Calculated properties

Task: estimate the vdW-DF-cx result for a Ni-on-Co substitution (Ni_Co) in HfFeCoGa (space group F-43m) (1-in-8 replacement).
Answer: DOS near E_F (about ±0.4 eV) 0.560 states/eV per atom

Task: estimate the optB86b-vdW result for a Br-on-Te substitution (Br_Te) in PdTeI (space group P42/mmc) (1-in-8 replacement) (remark: doubtful: it includes the strain energy of another functional's geometry).
Answer: ΔE_sub -0.07 eV

Q: What does r2SCAN+D3(BJ) give for a P-on-Se substitution (P_Se) (site 1 of 7) in Cd5Zn2Se7 (space group Cm) (1-in-21 replacement) (remark: doubtful: it includes the strain energy of another functional's geometry)?
A: The ΔE_sub is 2.23 eV.

Task: estimate the HISS result for a (100)-oriented surface of ordered Ge0.25Si0.75 (space group Pmmn) (hydrogen-terminated film, 5.8 Å thick).
Answer: computed VBM–CBM gap 2.48 eV

Q: What does r2SCAN meta-GGA give for a (101)-oriented surface of Hf2CN (space group I41/amd) (8.1 Å thick film)?
A: The E_surf is 2.40 J m⁻².

Q: What does r2SCAN meta-GGA give for a (10-10)-oriented surface of NbCu2 (space group P6/mmm) (11.0 Å thick film)?
A: The E_surf is 2.50 J m⁻².

Task: estimate the HSE06 hybrid DFT result for Rb2Pt3S4 (space group Fmmm).
Answer: computed VBM–CBM gap 2.42 eV

Q: What does r2SCAN meta-GGA give for a W-on-Nb substitution (W_Nb) (next to 8 Nb) in Nb3Rh (space group P4/mmm) (1-in-24 replacement)?
A: The ΔE_sub is 0.21 eV.

Q: What does vdW-DF2 give for a Sb-on-Te substitution (Sb_Te) (site 3 of 3) in Ba2MnTe3 (space group Pnma) (1-in-24 replacement) (remark: not the ground state)?
A: The computed largest eigenvalue gap in the neighborhood of the Fermi level is 0.324 eV and the computed E_gap (HOMO-LUMO) is 0.000 eV.

Task: estimate the DFT (PBEsol) result for Ag19AuSn8 (space group P1).
Answer: DOS near E_F (about ±0.4 eV) 0.305 states/eV per atom

Q: What does DFT-LDA give for Rb2NiF4 (space group I4/mmm)?
A: The max. atomic spin moment m_s is 1.525 Bohr magnetons.

Q: What does DFT (PBEsol) give for perovskite InCrO3 (remark: not the ground state)?
A: The computed VBM–CBM gap is 0.20 eV.

Q: What does mTASK give for a (100)-oriented surface of TiIn (space group Pmma) (9.7 Å thick film)?
A: The work function is 3.71 eV.

Task: estimate the r2SCAN meta-GGA result for a Hf-on-Sc substitution (Hf_Sc) (next to 1 Ga, 3 Ni, 4 Rh and 6 Sc) in Sc4Rh2NiGa (space group R-3m) (1-in-16 replacement).
Answer: DOS near E_F (about ±0.4 eV) 0.554 states/eV per atom

Task: estimate the DFT (PBEsol) result for a (110)-oriented surface of TiVAl2 (space group P4/mmm) (3.8 Å thick film).
Answer: work function 4.17 eV

Q: What does EAM (force field) give for Pt8Pd (space group I4/mmm)?
A: The Hill-averaged shear modulus G_H is 63.43 GPa, the VRH Young's modulus is 177.1 GPa, the elastic stiffness coefficient c11 is 375.9 GPa, the elastic stiffness coefficient c12 is 221.2 GPa, the elastic stiffness coefficient c13 is 253.3 GPa and the elastic stiffness coefficient c33 is 345.0 GPa.

Q: What does BEEF-vdW give for a (11-20)-oriented surface of LaAlSi2 (space group P-3m1) (6.2 Å thick film) (remark: doubtful)?
A: The DOS near E_F (about ±0.2 eV) is 0.318 states/eV per atom.

Q: What does r2SCAN+D3(BJ) give for a Bi-on-Zn substitution (Bi_Zn) (site 2 of 3) in Zn3Mo2O9 (space group P21/m) (1-in-6 replacement)?
A: The M_tot per cell is 1 Bohr magnetons.

Task: estimate the rVV10 result for a Te-on-I substitution (Te_I) in PtBr2I2 (space group Cmmm) (1-in-10 replacement).
Answer: M_tot per cell 0.997 Bohr magnetons and max. atomic spin moment m_s 0.429 Bohr magnetons

Q: What does SOGGA11 give for Sn substituting for Nb in Nb2O5 (space group P-1) (1 in 8)?
A: The M_tot per cell is 1 Bohr magnetons and the max. atomic spin moment m_s is 0.642 Bohr magnetons.

Q: What does r2SCAN meta-GGA give for LuInTeSe (space group Cm)?
A: The volume per atom is 31.7 Å³ per atom.

Q: What does HSE06 hybrid DFT give for 1T-HfTe2?
A: The DOS near E_F (about ±0.4 eV) is 0.137 states/eV per atom.

Task: estimate the r2SCAN meta-GGA result for a (0001)-oriented surface of Co3Pd (space group P63/mmc) (8.2 Å thick film).
Answer: magnetic moment per atom 1.52 μB/atom

Q: What does r2SCAN+SOC give for a neutral C vacancy defect (Va_C) (next to 4 Hf and 2 V) in VHf4TaC6 (space group P1) (36-atom supercell, referenced to the pure elements) (remark: doubtful: it includes the strain energy of another functional's geometry)?
A: The defect formation energy is 0.44 eV.